Compound	Symmetry	Theory	Incompressibility [GPa]
MgLaZn2In	I-4m2	DFT-PBEsol	65
CoO8Cl2	#148	rVV10	23
HfTiSi	#189	PET-OMat-S (machine-learned potential)	138
Ba2Ag3Se2S2	#139	SevenNet-l3i5 (machine-learned potential)	40